moly disilicide [No. 139], W atom occupying a Si lattice site
functional: LAK + defect scattering theory
remark: not checked against measurements; only the initial slope, as a whole at.% may add far less; may not be converged with the cell's size
average residual resistivity per at.% over crystal directions, dilute limit: 100 μΩ cm per at.%

elementary step RhCl3* + H* → RhCl2* + HCl* on Rh(111)
functional: r²SCAN+rVV10//rev-vdW-DF2
remark: this method puts whole depositions too far uphill; the slab's lower magnetic state isn't used
reaction energy at infinite separation of the adsorbed species: 1.31 eV

elemental silicon, Sn–vacancy pair (Sn_Si–V_Si), total magnetic moment 1 μB for q = +1 and 2 μB for q = 0
functional: r²SCAN
remark: it has rearranged away from the named sites; the spin is unsure; depends on the cell's size; such values missed their lab check
luminescence band width at 0 K for capture of an electron by the defect with charge +1: 0.06 eV
emission FWHM at 0 K for hole capture in charge state 0: 0.05 eV

IrAl(110) slab with Al/Ir termination carrying adsorbed Al(CH3CH(CH2)CH3)Cl2
functional: r²SCAN+rVV10//rev-vdW-DF2
remark: the same calculation in rev-vdW-DF2 missed its lab check
ΔE_ads (negative for stable adsorption): -2.39 eV
ΔEf [Al(s), CH4(g), HCl(g), H2(g) reference]: -1.75 eV

gaseous GaBr3⁻, doublet, anion of: gallium tribromide
functional: ωB97X-D3(BJ)
harmonic vibrational frequency of mode 1 of 6 (ascending order): 69 cm⁻¹
harmonic vibrational frequency of mode 2 of 6 (ascending order): 69 cm⁻¹
harmonic vibrational frequency of mode 3 of 6 (ascending order): 100 cm⁻¹
harmonic vibrational frequency of mode 4 of 6 (ascending order): 224 cm⁻¹
harmonic vibrational frequency of mode 5 of 6 (ascending order): 256 cm⁻¹
harmonic vibrational frequency of mode 6 of 6 (ascending order): 257 cm⁻¹

gallium mononitride [No. 186], basal Shockley partial with an angle of 90° between its Burgers vector and line direction, b = 1/3⟨1-100⟩, line direction ⟨11-20⟩, slip plane (0001), lowest-energy core structure found, dislocation dipole array with core separation 15 Å
functional: dielectric-dependent r²SCAN hybrid on r²SCAN geometries
remark: not checked against measurements; a split core, whose energy depends on the cell
total energy per unit length of dislocation line, E_core + Eel + ESF, Ga/N core average: 1.305 eV/Å

Ir(acac)2 + H → Ir(acac) + H(acac) (all species adsorbed on Ir(111)), Hacac: acetylacetone (enol), acac: acetylacetonate
functional: optB88-vdW//rev-vdW-DF2
remark: this method puts whole depositions too far uphill
reaction energy at infinite separation of the adsorbed species: 0.15 eV

non-crystalline In–Ga–Zn oxide with [In]:[Ga]:[Zn] = 10:1:1, O atom (bonded to 4 In at 2.12 to 2.24 Å), defect-free quenched configuration #1
functional: LAK on r²SCAN geometries
remark: such values missed their lab check; a learned potential made the glass
¹⁷O quadrupolar coupling constant C_Q: -1.66 MHz

HfO2 [Pca21], Ta on Hf's site, net spin 2 μB at charge -1 and 1 μB at charge -2
functional: HISS
remark: one charge is never the lowest (negative U); such values missed their lab check
reorganisation energy λ for q = -1, starting at the q = -2 equilibrium geometry: 1.97 eV
S (q = -1, from the q = -2 geometry): 78
accepting-mode phonon energy ħΩ for charge state -1, along the -1/-2 configuration coordinate: 23 meV
accepting-mode phonon energy ħΩ for charge state -2, along the -1/-2 configuration coordinate: 23 meV
emission FWHM at 0 K for hole capture in charge state -2: 0.48 eV

the gas-phase dissociation HfCl(NH2)3⁺ → HfCl(NH2)2 + NH2⁺
functional: ωB97M-V//ωB97X-D3(BJ)
remark: not checked against measurements
0 K dissociation energy: 6.96 eV

amorphous TiO2 with 4.1 OH/nm², reaction O-H* + Mo(NtBu)2(NMe2)2 → O-Mo(NtBu)2(NMe2)* + HNMe2 (Mo(NtBu)2(NMe2)2 = bis(tert-butylimido)bis(dimethylamido)molybdenum), cell footprint 1.46 nm², gas pressure set to 10 Pa
functional: transition-state theory on rev-vdW-DF2//r²SCAN+rVV10
remark: not checked against measurements; one patch of a glass that a learned potential made; with estimated vibrations
Arrhenius desorption energy E_des of the gaseous product, T = 250 °C: 1.38 eV
base-10 logarithm of the product desorption rate constant in s⁻¹ at 250 °C: 3.8

aqueous conversion of [Sc(NO3)(H2O)5]²⁺ (pentagonal bipyramidal, singlet, ligand bound by 2 O) to [Sc(NO3)(H2O)7]²⁺ (square antiprismatic, singlet, ligand bound by 1 O), balanced by liquid water; ligand, in any protonation state: nitrate
functional: PBE0-D3(BJ)/SMD//B3LYP-D4 with no outer waters
remark: not checked against measurements
ΔG⦵ at 25 °C: 36.9 kJ mol⁻¹

indium gallium oxide (amorphous, 3 In per 1 Ga), O atom (bonded to 3 In and 1 Ga at 1.91 to 2.58 Å), defect-free quenched configuration #2
functional: HSE06 on r²SCAN geometries
remark: such values missed their lab check; a learned potential made the glass
¹⁷O quadrupolar coupling constant C_Q: -2.47 MHz

a free-standing (110) film of 7 cation layers cut from cubic (Fm-3m) ZrO2, bare, held to its symmetry
functional: HSE06 on r²SCAN+rVV10 geometries
remark: not checked against measurements; keeps its phase only while its symmetry is held
E_surf (mean of both faces): 1.46 J m-2
energy difference E − Em (m: bulk monoclinic P21/c phase): 643.7 meV per cation
absolute difference in E_vac between the top and bottom surfaces: 0.00 eV

Al(N(CH3)3) adsorbed on Ru(0001)
functional: rev-vdW-DF2
closest Al(ads)–Ru(surf) contact: 2.45 Å
intramolecular Al–N bond length of the adsorbed species: 2.02 Å
intramolecular C–N bond length of the adsorbed species: 1.49 Å

gas-phase dissociation Ta(NEtMe)3 → Ta(NEtMe)2 + NEtMe
functional: B2GP-PLYP-D3(BJ)//ωB97X-D3(BJ)
remark: not checked against measurements
0 K bond dissociation energy: 3.78 eV

amorphous Al2O3 film with TaN(001) top and bottom electrodes and 4.8 × 10¹⁴ cm⁻² of extra oxygen, Al atom (bonded to 5 O at 1.74 to 2.14 Å; 5.4 Å into the amorphous Al2O3 from the electrode's outer plane) in a stack
functional: LAK ΔSCF on r²SCAN geometries
remark: atoms' shifts narrowly missed their lab check; one small model of the interface; the stack has a lower, rebuilt form; the shift's zero is unsure by a few tenths of an eV; the frozen core made Al's shifts 12% off in test molecules
Al 2p binding energy shift relative to the average in amorphous Al2O3 at 3 to 5.5 Å from the metal: 0.64 eV

the second intermediate in the aqueous cleavage of the Si-O bond of SiF2-O in the ring SiF2O(SiH2O)4 (a cluster model of SiO2) by acid hydrolysis with H3O⁺, 3 further explicit waters, etchant at 1 mol/L, associative path; at this point: adduct
functional: ωB97M-V/SMD//B3LYP-D4
Si(central)–O(leaving) Wiberg index: 0.43
central Si atomic charge (IAO): 2.00 e
q_IAO(leaving O): -0.86 e

Al substituting for Ni at the metastable form of the coincidence interface of NiAl(110) with N-terminated wurtzite AlN(000-1), one antisite atom per 0.93 nm², matched at 8:11 surface cells, rotated by 12.4°, AlN strained by 3.7% and -2.7%
functional: GGA-PBEsol
remark: not checked against measurements; an idealized interface, with no sites tried inside the AlN; the clean interface may be only metastable
min E_seg vs. substitutional solute in bulk NiAl (E_seg < 0: segregation favored): -2.60 eV

low quartz (silicon(IV) oxide), C–H complex (C_Si–H_i), defect charge of +1
functional: r²SCAN
atoms-in-molecules (AIM) charge of one oxygen atom 1.2 Å from the defect's center: -1.47 e
atoms-in-molecules (AIM) charge of one oxygen atom 1.6 Å from the defect's center: -1.37 e
atoms-in-molecules (AIM) charge of one oxygen atom 2.0 Å from the defect's center: -1.38 e
atoms-in-molecules (AIM) charge of one oxygen atom 2.2 Å from the defect's center: -1.35 e
atoms-in-molecules (AIM) charge of one silicon atom 2.8 Å from the defect's center: 3.23 e
atoms-in-molecules (AIM) charge of one silicon atom 2.9 Å from the defect's center: 3.23 e

amorphous InGaZnO4 (cooled at 270 K/ps), Ga atom (bonded to 4 O at 1.80 to 1.88 Å), defect-free, quenched sample 8
functional: HSE06 on r²SCAN geometries
remark: such values missed their lab check; a learned potential made the glass
nuclear quadrupole coupling constant C_Q of ⁷¹Ga: -17.3 MHz

single Li adatom on a free-standing pristine 1H-TaS2 monolayer
functional: rev-vdW-DF2
remark: not checked against measurements
trans-sheet penetration energy barrier measured from the as-landed position: 4.38 eV

amorphous In-Ga-Zn oxide (In:Ga:Zn = 1:1:4), Zn atom (bonded to 4 O; 3.64 Å from the defect) at interstitial H (charge +1; as a hydroxyl; nearest metals Ga at 2.5 Å, Zn at 2.5 Å, Zn at 2.5 Å, Zn at 2.6 Å and Zn at 2.9 Å)
functional: r²SCAN
remark: not checked against measurements; a learned potential made the glass; without the cell's charged background, about 0.2 eV higher per unit of positive charge; with the core hole its sign may differ
Zn 1s binding energy shift in the initial-state approximation, relative to the Zn mean in the pristine film: -0.22 eV
change in the atom's initial-state Zn 1s binding energy on introducing the defect: 0.12 eV

bare (110) face of tungsten, Mo(CO)6 adsorbed on a full inhibitor layer of trimethoxy(propyl)silane (bound by Si(nPr)(OMe)3 → SiC5H13O2* + CH2O* + ½ H2; 2.0 per nm²), less one molecule per cell,, 1.48 nm² of surface per supercell
functional: transition-state theory on optB88-vdW//r²SCAN+rVV10
remark: not checked against measurements; the reference layer relaxed to a lower form; with estimated vibrations
Arrhenius activation energy of molecular desorption at 250 °C: 0.92 eV
log10 of the rate coefficient for molecular desorption in s⁻¹ at 150 °C: 8.5
log10 of the rate coefficient for molecular desorption in s⁻¹ at 250 °C: 10.6
log10 of the rate coefficient for molecular desorption in s⁻¹ at 350 °C: 12.0